Si2H6 adsorbed on amorphous HfO<sub>2</sub> surface with an OH density of 6.7 nm⁻² (10 Pa gas pressure, 1.19 nm² cell) was studied in transition-state theory on rev-vdW-DF2//r2SCAN+rVV10 (remark: not checked against measurements; one patch of a glass that a learned potential made), where its log10 θ<sub>mol</sub>,eq (fractional, non-reactive) at 250 °C equals -6.9.
The reaction [C4H9S]* + Al(iBu)3 → iBu* + [C4H9S]Al(iBu)2 (Al(iBu)3 = triisobutylaluminium) at a full inhibitor layer of butanethiol (bound by BuSH → C4H9S* + ½ H2; 6.1 per nm²), less one molecule per cell, on clean tungsten (110) surface (10 Pa gas pressure, 1.48 nm² cell) was studied in transition-state theory on rev-vdW-DF2//r2SCAN+rVV10 (remark: not checked against measurements; from a constrained structure, not a true saddle; the reference layer relaxed to a lower form; with estimated vibrations), where its common logarithm of the forward reaction rate coefficient (per second, from the adsorbed state) at 250 °C equals -32.5.
The reaction [C8H17O3P]H* + MoCl5 → [C8H17O3P]MoCl4* + HCl at a full inhibitor layer of octylphosphonic acid (bound by OctPO3H2 → PC8H18O3* + ½ H2; 5.9 per nm²), less one molecule per cell, on clean molybdenum (110) surface (simulation cell cross-section 1.54 nm²) was studied in rev-vdW-DF2//r2SCAN+rVV10 (remark: not checked against measurements; a higher saddle may lie on the way; from a constrained structure, not a true saddle; the adsorbed precursor is ionized, so this holds only at about one per cell; the reference layer relaxed to a lower form), where its activation energy E<sub>a</sub> referenced to the adsorbed state equals 1.63 eV.
Within HSE06-D3(BJ)//r2SCAN+rVV10, the reaction Mo(C6H6)2 → C12H11Mo* + H* (by C-H scission, and then H2O leaves to the gas, taking the surface's OH with it) on Mo native oxide, modeled as a-MoO<sub>3</sub> with 4.1 OH/nm² (simulation cell cross-section 1.46 nm²) (remark: not checked against measurements; a structure isn't fully relaxed; its electronic state is in doubt; one patch of a glass that a learned potential made; other bonds change too; the path was followed in a higher electronic state) is found to have an energy of the adsorbed products relative to the separated reactants, with surface annealing of -1.36 eV and an energy required to desorb the gaseous product of 0.49 eV.
Within transition-state theory on optB88-vdW//r2SCAN+rVV10, the reaction [C4H12NSi]* + RuCpEt(CO)2 → [C4H12NSi]Ru(C5H5)Et(CO)* + CO (RuCpEt(CO)2 = dicarbonyl(cyclopentadienyl)(ethyl)ruthenium) at a full inhibitor layer of bis(dimethylamino)dimethylsilane (bound by SiMe2(NMe2)2 + H* → SiC4H12N* + C2H7N; 2.1 per nm²), less one molecule per cell, on amorphous SiO<sub>2</sub> surface with an OH density of 4.1 nm⁻² (10 Pa gas pressure, 1.45 nm² cell) (remark: not checked against measurements; an unconfirmed saddle; one patch of a glass that a learned potential made; the reference layer relaxed to a lower form; the slab has a lower form; with estimated vibrations) is found to have a log10(r<sub>net</sub> / s⁻¹) per site at 150 °C, competing reactions neglected of -20.3, a log10(r<sub>net</sub> / s⁻¹) per site at 250 °C, competing reactions neglected of -16.7 and a log10(r<sub>net</sub> / s⁻¹) per site at 350 °C, competing reactions neglected of -14.2.
The reaction [C2H3O2]* + MoO2(acac)2 → acac* + [C2H3O2]MoO2(acac)* (MoO2(acac)2 = bis(acetylacetonato)dioxomolybdenum) at a full inhibitor layer of acetic acid (bound by AcOH + OH* → C2H3O2* + H2O; 5.4 per nm²) on amorphous Al<sub>2</sub>O<sub>3</sub> surface with an OH density of 7.2 nm⁻² (simulation cell cross-section 1.11 nm²) was studied in HSE06-D3(BJ)//r2SCAN+rVV10 (remark: not checked against measurements; one patch of a glass that a learned potential made; the reference layer relaxed to a lower form; the slab has a lower form), where its adsorbed-product state energy with respect to the isolated reactants equals 0.50 eV.
The reaction [C6H6N]* + Hf(MeCp)2Me2 → Me* + [C6H6N]Hf(MeCp)2Me (Hf(MeCp)2Me2 = dimethylbis(methylcyclopentadienyl)hafnium) at a full inhibitor layer of aniline (bound by aniline → C6H6N* + ½ H2; 5.4 per nm²), less one molecule per cell, on clean copper (111) surface (10 Pa gas pressure, 1.48 nm² cell) was studied in transition-state theory on rev-vdW-DF2//r2SCAN+rVV10 (remark: not checked against measurements; a higher saddle may lie on the way; a lower path may exist; a surface atom is drawn up, over an unknown barrier; an inhibitor lifts off the surface, over an unknown barrier; an unconfirmed saddle; with estimated vibrations), where its Arrhenius activation energy of the reaction from the adsorbed state at 250 °C equals 2.06 eV, its common logarithm of the forward reaction rate coefficient (per second, from the adsorbed state) at 250 °C equals -7.7, its log10 of the reverse rate constant in s⁻¹ at 250 °C equals 6.6 and its log10 of the probability of reaction per gas-surface collision at 250 °C equals -21.3.
The reaction Ru(tmm)(CO)3 → Ru(tmm)(CO)2* + CO* (Ru(tmm)(CO)3 = tricarbonyl(trimethylenemethane)ruthenium) at a full inhibitor layer of methanesulfonic acid (bound by MeSO3H → CH3SO3* + ½ H2; 5.6 per nm²) on bare TiN(100) slab (10 Pa gas pressure, 1.78 nm² cell) was studied in transition-state theory on rev-vdW-DF2//r2SCAN+rVV10 (remark: not checked against measurements; a surface atom is drawn up, over an unknown barrier; from a constrained structure, not a true saddle; its electronic state is in doubt; the final products' energy is unknown; with estimated vibrations), where its log10(r<sub>net</sub> / s⁻¹) per site at 150 °C, competing reactions neglected equals -72.4, its log10(r<sub>net</sub> / s⁻¹) per site at 250 °C, competing reactions neglected equals -59.0 and its log10(r<sub>net</sub> / s⁻¹) per site at 350 °C, competing reactions neglected equals -49.9.
The reaction N-H* + MoCl5 → N-MoCl4* + HCl at a full inhibitor layer of butyltrihydroxysilane (bound by Si(nBu)(OH)3 + NH2* → SiC4H11O3* + NH3; 3.4 per nm²) on a-Si<sub>3</sub>N<sub>4</sub> with 4.3 NH<sub>2</sub>/nm² and 4.3 NH/nm² (simulation cell cross-section 1.16 nm²) was studied in optB88-vdW//r2SCAN+rVV10 (remark: not checked against measurements; a higher saddle may lie on the way; from a constrained structure, not a true saddle; its edge-sharing tetrahedra may be unusually reactive; one patch of a glass that a learned potential made; the slab has a lower form), where its transition-state energy relative to the separated reactants equals 2.24 eV and its increase in TS energy caused by the inhibitor, relative to the uninhibited surface, each at its best site equals 3.26 eV.
Within r2SCAN+rVV10, the reaction [C6H5N]H* + Rh(acac)3 → [C6H5N]Rh(acac)2* + Hacac (Rh(acac)3 = tris(acetylacetonato)rhodium) at a full inhibitor layer of aniline (bound by aniline → C6H6N* + ½ H2; 1.9 per nm²) on clean ruthenium (0001) surface (simulation cell cross-section 1.57 nm²) (remark: not checked against measurements) is found to have an adsorbed-product state energy with respect to the isolated reactants of 0.07 eV and an energy of the separated products relative to the separated reactants of 0.75 eV.
The reaction RuCp2 → Ru(C5H5)* + C5H5* (RuCp2 = bis(cyclopentadienyl)ruthenium) on bare NiSi(010), in the setting Pnma, whose b is the shortest axis (1.13 nm² cell) was studied in r2SCAN+rVV10 (remark: a structure isn't fully relaxed; crowded by its periodic images; the slab has a lower form), where its net Bader charge of the reacting Ru atom at the TS equals -0.12 e.
The reaction O-H* + Ru(chd)(CO)3 → O-Ru(CO)3(chd·H)* (Ru(chd)(CO)3 = tricarbonyl(1,3-cyclohexadiene)ruthenium) on non-crystalline RuO<sub>2</sub> skin on Ru(0001) carrying 3.8 OH groups per nm² (native oxide of ruthenium, modelled) (simulation cell cross-section 1.57 nm²) was studied in RPBE//r2SCAN+rVV10 (remark: r2SCAN+rVV10 missed its lab check on barriers; its electronic state is in doubt; one patch of a glass that a learned potential made; other bonds change too), where its transition-state energy relative to the separated reactants equals 2.27 eV and its maximum activation energy from any minimum along the reaction path equals 1.63 eV.
Within optB88-vdW//r2SCAN+rVV10, H2 adsorbed on Si(100)-(2×1), with one H on each dimer atom, carrying the product of Si-H* + Ru(dmpd)2 → Si-Ru(dmpd)* + Hdmpd (with further changes of bonds) (simulation cell cross-section 1.18 nm²) (remark: not checked against measurements; includes a rearrangement of the surface; the precursor's own reaction is doubtful) is found to have an energy change on adsorption of the intact molecule (negative if bound) of -0.11 eV.